DFT results

compound & symmetry & system & method & formation energy [eV/atom] & experiment \\
\hline
NiPdO$_2$ & #166 & - & r2SCAN & -0.90 & - \\
Th$_3$CoCd$_3$ & #227 & - & r2SCAN & -0.23 & - \\
Al$_{48}$HfGe$_{11}$O$_{96}$ & #12 & - & r2SCAN & -2.99 & - \\
CaVO$_2$ & #166 & - & r2SCANh & -2.86 & - \\
Hg3BeTe4 & P-43m & - & r2SCANh & -0.28 & - \\
Ag3CdSbSi2Se5 & P1 & no spin & r2SCAN+rVV10 & -0.25 & - \\
LaIrO$_4$ & #14 & - & r2SCAN & -2.06 & - \\
Sc3NiSi2 & Pnma & - & r2SCAN & -0.80 & - \\
La$_{11}$Rh$_4$In$_9$ & #65 & - & r2SCAN+rVV10 & -0.75 & - \\
NbCoAs & Pnma & - & r2SCAN & -0.50 & - \\
La$_7$InNb$_{24}$O$_{72}$ & #1 & spin-unpolarized & r2SCAN & -3.05 & - \\
protoenstatite (magnesium metasilicate) & - & - & r2SCAN & -3.06 & formation enthalpy = -3086.2 kJ/mol for Mg2Si2O6 (protoenstatite, 298 K) \\